Simulation summary

[HSE06] Al2O3/Al0.25Ga0.75N(0001) with Ga_Al near the interface, Ga-face (0001) Al0.25Ga0.75N/a-Al2O3 interface 1, site 1.7 Å into the Al2O3, bonded to 5 O (remark: one site in one model; one charge is only metastable; the glass itself may hold the carrier; this method missed its lab check): transition level above valence band of Al0.25Ga0.75N (0/-2) = 4.18 eV, transition level below conduction band of Al0.25Ga0.75N (0/-2) = -0.46 eV, transition level above valence band of amorphous Al2O3 (0/-2) = 4.54 eV, transition level below conduction band of amorphous Al2O3 (0/-2) = 0.90 eV
[HSE06] O_i at the SiO2/Al0.25Ga0.75N interface for both polarities of Al0.25Ga0.75N, 5.1 Å into the Al0.25Ga0.75N from interface 2, the N face, (000-1), of Al0.25Ga0.75N against SiO2, bonded to 2 Al + 2 Ga at charge +2, bonded to 3 Al at charge -2 (remark: one site in one model; not converged with the cell's size; this method missed its lab check): transition level above valence band of Al0.25Ga0.75N (0/-2) = 2.69 eV, transition level below conduction band of Al0.25Ga0.75N (0/-2) = 1.03 eV, transition level above valence band of amorphous SiO2 (0/-2) = 3.64 eV, transition level below conduction band of amorphous SiO2 (0/-2) = 3.83 eV